Calculated properties

1. Sn$_5$Se$_4$(010) slab (P2$_1$/c), 11.4 Å thick: LDA (remark: doubtful: it includes the strain energy of another functional's geometry) surface energy 0.5 J/m²
2. AlCo$_2$Fe$_2$(10$\bar{1}$1) slab (R$\bar{3}$m), 9.9 Å thick: TM (remark: doubtful: it includes the strain energy of another functional's geometry) surface energy 3.3 J/m²
3. Ga$_2$CuBa(001) slab (Cmcm), 10.6 Å thick: SOGGA (remark: doubtful: it includes the strain energy of another functional's geometry) surface energy 1.0 J/m²
4. GaInTe(11$\bar{2}$0) slab (P3m1), 6.2 Å thick: MACE-MPA-0 (machine-learned potential) surface energy 0.2 J/m²
5. LiCrSe2 (R-3m), (11-20) surface, 3.7 Å film: SevenNet-l3i5 (machine-learned potential) surface energy 0.5 J/m²
6. AuV$_8$(100) slab (I4/mmm), 8.9 Å thick: r²SCAN (remark: doubtful) surface energy 2.4 J/m²
7. ZnSrOTe(100) slab (Cmc2$_1$), 6.4 Å thick: HISS (remark: doubtful: it includes the strain energy of another functional's geometry) surface energy 0.4 J/m²
8. RhAl8 (I4/mmm), (110) surface, 11.9 Å film: HSE06 (remark: doubtful: it includes the strain energy of another functional's geometry) surface energy 1.1 J/m²
9. HgAg$_2$GeSSe$_3$(010) slab (Cm), 4.1 Å thick: WC (remark: doubtful: it includes the strain energy of another functional's geometry) surface energy 0.5 J/m²
10. Pd2Te3 (P-3m1), (10-10) surface, 14.2 Å film: HSE06 (remark: doubtful: it includes the strain energy of another functional's geometry) surface energy 0.3 J/m²
11. USb (Pm-3m), (110) surface, 15.6 Å film: MACE-MPA-0 (machine-learned potential) surface energy 0.7 J/m²
12. Al$_5$Ni$_2$RuTi$_2$(101) slab (P4/mmm), 11.4 Å thick: HSE06 (remark: doubtful: it includes the strain energy of another functional's geometry) surface energy 2.4 J/m²
13. Pd4AuSn (C2/m), (100) surface, 12.5 Å film: PET-OMAD-S (machine-learned potential) surface energy 1.6 J/m²
14. ZnCoRhTa(110) slab (F$\bar{4}$3m), 6.4 Å thick: HSE06 (remark: doubtful: it includes the strain energy of another functional's geometry) surface energy 2.4 J/m²
15. Ag5Cu4 (Fmm2), (010) surface, 11.8 Å film: EAM (force field) surface energy 1.0 J/m²
16. In$_2$VZr$_3$C$_2$(11$\bar{2}$0) slab (P3m1), 8.1 Å thick: r²SCAN surface energy 2.0 J/m²
17. AuBi (P63/mmc), (10-10) surface, 4.0 Å film: r²SCAN surface energy 0.3 J/m²
18. Zr$_3$GeO(110) slab (Cmcm), 10.1 Å thick: PBEsol surface energy 2.0 J/m²
19. Ru2PtCuAl2 (P4/mmm), (110) surface, 4.3 Å film: PET-MAD-S 1.6 (machine-learned potential) surface energy 1.9 J/m²
20. Ni$_2$Fe$_3$Mn(001) slab (C2/m), 10.4 Å thick: MACE-MPA-0 (machine-learned potential) surface energy 2.6 J/m²
21. K3Sb2 (C2/c), (110) surface, 19.3 Å film: r²SCAN surface energy 0.2 J/m²
22. K3OBr (P4/mbm), (100) surface, 10.9 Å film: HISS (remark: doubtful: it includes the strain energy of another functional's geometry) surface energy 0.3 J/m²
23. Na2CdTiO4 (I-4), (100) surface, 7.6 Å film: LDA (remark: doubtful: it includes the strain energy of another functional's geometry) surface energy 1.1 J/m²
24. Mg4CdTe5 (R3m), (11-20) surface, 4.6 Å film: r²SCAN surface energy 0.3 J/m²